Simulation summary

1. TiMo₂ReS₈ (titanium molybdenum rhenium sulfide) in Pmm2, selenium-on-sulfur substitution (next to 2 Mo and 1 Ti), 1-in-16 replacement: DFT-PBE (remark: doubtful: it includes the strain energy of another functional's geometry) substitution energy 0.3 eV